Simulation summary

1. TaTe3 (Cmcm): rev-vdW-DF2 formation energy -0.28 eV per atom
2. Sc2NiIn2Sn4 (Cmmm): r2SCAN+rVV10 density ρ 7.20 g cm⁻³, energy relative to competing phases 13 meV per atom, energy of cohesion 4.02 eV per atom, DOS at the Fermi level 0.43 per eV per atom
3. Mn2Al3Si2 (Cm): DFT-r2SCAN net magnetization 0.00 μB per atom
4. Fe53P (R32): DFT-r2SCAN atomic volume 12.2 Å3/atom
5. Ti36In18N17F (P-3m1), spin-unpolarized: DFT-r2SCAN density ρ 6.50 g cm⁻³, energy of cohesion 5.27 eV per atom, DOS at the Fermi level 0.531 per eV per atom
6. Cd2OS (I-42d), Cd-site Sb: a hydrogen-like model (on r2SCAN's band mass) (remark: a hydrogen-like estimate) HSE06 donor ionization energy 0.01 eV
7. Mg7MnSc16O32(100) slab (P-43m): DFT-r2SCAN (remark: may be polar) surface energy σ 1.82 J/m^2
8. CuPtSbS3 (P2_12_12_1): DFT-HSE06 net magnetization 0.00 μB per atom